1. Pu2CuSi2 in C2/m: r2SCAN mean Bader atomic volume of plutonium 21.8 Å3, mean Bader atomic volume of copper 14.7 Å3, mean Bader atomic volume of silicon 19.8 Å3
2. Ba4Zn4N in I4/mmm: r2SCAN DOS at the Fermi level 0.74 per eV per atom
3. NdZnSn in P63/mmc: r2SCAN optical dielectric constant (real part, 633 nm) 1.8, ε2 at 633 nm 20
4. Ba3FeGe5O14 in C2: r2SCAN+U calculated density 5.21 g/cm^3